First-principles data

Q: What does r²SCAN give for La3O3Se (C2/m)?
A: The bulk modulus B is 53 GPa.